Calculated properties

Within DFT-HSE06, monoclinic MgCdCu₄Si₂Se₈ (space group Pm, #6) (remark: doubtful: it includes the strain energy of another functional's geometry) is found to have an E_mix (ref. MgCu₂SiSe₄ and CdCu₂SiSe₄, both Pmn21) of 0.244 meV per atom.